Computed values

We ran DFT (PBEsol) on ordered Cd0.4Hg0.6S0.2Te0.8 (space group Cm) (-1.6% uniaxial strain along [010]) (remark: without LO-TO splitting) and found that its ω_max(Γ) is 257 cm^-1.

We ran PET-OMAD-S (machine-learned potential) on AlLa (space group Pm-3m) (remark: without LO-TO splitting) and found that its ω_max(Γ) is 190 cm^-1.

We ran DFT (PBEsol) on BaEu4Y (space group P4/mmm) (remark: without LO-TO splitting) and found that its ω_max(Γ) is 109 cm^-1.

When CsKAuP (space group Ama2) is calculated with MACE-MPA-0 (machine-learned potential) (remark: doubtful: it relaxed to a cell whose proportions differ from the given one's by over 8%; without LO-TO splitting), the ω_max(Γ) is 289 cm^-1.

When Pd2SrSiP (space group I4mm) (on the lattice of SrPd2GeP) is calculated with DFT (PBEsol) (remark: without LO-TO splitting), the ω_max(Γ) is 311 cm^-1.

When Cu2TlAlOSe3 (space group P1) is calculated with DFT (r2SCAN) (remark: without LO-TO splitting), the ω_max(Γ) is 684 cm^-1.

When ordered Cs0.5Rb0.5AuO2 (space group Amm2) is calculated with DFT (PBEsol) (remark: without LO-TO splitting), the ω_max(Γ) is 599 cm^-1.

We ran DFT (r2SCAN) on LaPbS2F (space group P4/nmm) (remark: without LO-TO splitting) and found that its ω_max(Γ) is 362 cm^-1.

When Ni5Ta (space group F-43m) is calculated with DFT (r2SCAN) (remark: without LO-TO splitting), the ω_max(Γ) is 461 cm^-1.

We ran r2SCAN+D3(BJ) on Na2N2C2SO (space group Pm) (remark: without LO-TO splitting) and found that its ω_max(Γ) is 2253 cm^-1.

When In5Au2Sr (space group C2/m) is calculated with DFT (r2SCAN) (remark: without LO-TO splitting), the ω_max(Γ) is 164 cm^-1.

We ran DFT (r2SCAN) on VTl2F6 (space group Fm-3m) (+0.8% uniaxial strain along [111]) (remark: doubtful: the cells may be in different spin or electronic states, so their differences needn't come from the stated change; without LO-TO splitting) and found that its ω_max(Γ) is 594 cm^-1.

We ran DFT (r2SCAN) on Lu2RuNi3 (space group R-3m) (-3.6% biaxial strain in the (10-10) plane, other dimensions held) (remark: without LO-TO splitting) and found that its ω_max(Γ) is 342 cm^-1.

When In5P2As2Sb (space group I-4m2) is calculated with GFN1-xTB (tight binding) (remark: without LO-TO splitting), the ω_max(Γ) is 331 cm^-1.

When Bi4SnS7 (space group P-3m1) (+2.4% uniaxial strain along [11-20]) is calculated with rVV10 (remark: without LO-TO splitting), the ω_max(Γ) is 243 cm^-1.

When LaBaNO (space group R3m) (+1.5% biaxial strain in the (10-10) plane, other dimensions held) is calculated with MACE-MPA-0 (machine-learned potential) (remark: without LO-TO splitting), the ω_max(Γ) is 400 cm^-1.

When Ag2CuSn (space group Pmmm) is calculated with DFT (PBEsol) (remark: without LO-TO splitting), the ω_max(Γ) is 167 cm^-1.

We ran hybrid DFT (HSE06) on CrB (space group Cmcm) (+3.6% shear strain between [100] and [010]) (remark: without LO-TO splitting) and found that its ω_max(Γ) is 844 cm^-1.

When TaRhO4 (space group I4_1md) is calculated with DFT (PBEsol) (remark: without LO-TO splitting), the ω_max(Γ) is 827 cm^-1.

When Pt2Cr (space group Immm) is calculated with DFT (PBEsol) (remark: not the ground state; doubtful; without LO-TO splitting), the ω_max(Γ) is 207 cm^-1.

We ran hybrid DFT (HSE06) on Ti2NiSi (space group P4/mmm) (remark: without LO-TO splitting) and found that its ω_max(Γ) is 378 cm^-1.

When BSi2As (space group I-42d) (-1.5% biaxial strain in the (001) plane) is calculated with DFT (PBEsol) (remark: without LO-TO splitting), the ω_max(Γ) is 765 cm^-1.

We ran DFT (r2SCAN) on ordered InP0.75Sb0.25 (space group Amm2) (+0.75% biaxial strain in the (100) plane) (remark: without LO-TO splitting) and found that its ω_max(Γ) is 303 cm^-1.

When SrPdNi (space group Imma) is calculated with SevenNet-0 (machine-learned potential) (remark: without LO-TO splitting), the ω_max(Γ) is 183 cm^-1.